Calculated properties

Formula  Case  Functional  Remark  C_Q (e²qQ/h) of ¹¹⁵In [MHz]  Quadrupolar asymmetry
melt-quenched amorphous InGaZnO4 (quench rate 3 K/ps)  In atom (neighbours O at 2.06, 2.10, 2.16, 2.28 and 2.29 Å; H at 1.95 Å; nearest metal Ga at 2.99 Å; 1.95 Å from the defect) at an O vacancy holding one H (charge +1; as H on metal; the missing O was bonded to 3 In and 1 Zn; nearest metals In at 2.1 Å, In at 2.1 Å, In at 2.5 Å, Zn at 2.7 Å and Ga at 3.1 Å)  DFT-r2SCAN  such values missed their lab check, which had only other elements; a learned potential made the glass  -166  0.73